Sr3LaZnRuO8 [Amm2, orthorhombic] was studied in r2SCAN and HSE06 (remark: has imaginary modes), where its electronic permittivity equals 4.53, its refractive index equals 2.13, its birefringence equals 0.037, its reflectance below the gap equals 0.130, its electronic polarisability equals 25.0 Å³ per formula unit and its highest polar longitudinal frequency equals 771 cm-1. Within r²SCAN, AgCuPS4 [I-4] is found to have a mean phonon frequency (Ag) of 77 cm-1, a mean phonon frequency (Cu) of 131 cm-1, a mean phonon frequency (P) of 379 cm-1 and a mean phonon frequency (S) of 248 cm-1. Within r²SCAN, Ti2AlC [R3m, rhombohedral] is found to have a highest phonon energy of 85 meV. MgSeO4 (magnesium selenate) [Cmce, orthorhombic] was studied in r²SCAN, where its mean on site force constant (Mg) equals 105 N/m, its mean on site force constant (Se) equals 981 N/m and its mean on site force constant (O) equals 284 N/m.